{"compound": "CuSn2", "system": "(001) film, about 12 Å thick, with Sb for the outermost Sn", "method": "HSE12", "remark": "doubtful", "near-Fermi-level density of states (DOS, window half-width ≈ 0.2 eV) [states/eV per atom]": 0.217}
{"compound": "Sc3Ru2Pt", "system": "(101) film, about 12 Å thick ({310} on the underlying cubic axes), with Fe for the outermost Ru", "method": "DFT (r2SCAN)", "near-Fermi-level density of states (DOS, window half-width ≈ 0.2 eV) [states/eV per atom]": 0.576, "spin polarization near EF [%]": -24.58, "highest spin magnetic moment among all atomic sites [μ_B]": 3.037}
{"compound": "(001)-oriented CoPtSi2 surface", "space_group": "P21", "system": "film thickness 9.4 Å", "method": "DFT (r2SCAN)", "near-Fermi-level density of states (DOS, window half-width ≈ 0.2 eV) [states/eV per atom]": 0.540}
{"compound": "Zn2ZrGe2", "space_group": "Cmcm", "method": "r2SCAN+D3(BJ)-ATM", "near-Fermi-level density of states (DOS, window half-width ≈ 0.2 eV) [states/eV per atom]": 0.276}
{"compound": "(100)-oriented Pd7BiTe2 surface", "space_group": "I4/mmm", "system": "film thickness 6.5 Å", "method": "DFT (r2SCAN)", "remark": "doubtful", "near-Fermi-level density of states (DOS, window half-width ≈ 0.2 eV) [states/eV per atom]": 0.556}
{"compound": "MgSc2Hf", "space_group": "R-3m", "system": "(11-20) surface, 11.1 Å film", "method": "DFT-PBEsol", "near-Fermi-level density of states (DOS, window half-width ≈ 0.2 eV) [states/eV per atom]": 1.329}
{"compound": "(001)-oriented Ti5Nb2 surface", "space_group": "C2/c", "system": "film thickness 13.4 Å", "method": "DFT (r2SCAN)", "near-Fermi-level density of states (DOS, window half-width ≈ 0.2 eV) [states/eV per atom]": 1.293}
{"compound": "Hf2ZrTaSi2", "space_group": "Fmm2", "method": "SOGGA", "near-Fermi-level density of states (DOS, window half-width ≈ 0.2 eV) [states/eV per atom]": 0.421}